NiCoCl6 in No. 166 by BEEF-vdW (remark: doubtful: it includes the strain energy of another functional's geometry) → energy relative to the P-31m order 0.330 meV/atom